compound, system, method, remark, harmonic wavenumber [cm-1]
(0001)-oriented β-Si3N4 with 6.0 NH2 and 6.0 NH surface species per nm², "band of the twist of SiH2 bonded to I and N (mixed with the bend of NH bonded to two Si; one mode per cell) at the reacting site after the step N-H* + SiH2I2 → N-SiH2I* + HI, lateral cell size 1.5 nm²", DFT-PBEsol, such values missed their lab check in r2SCAN+rVV10; the product may have lower forms, 792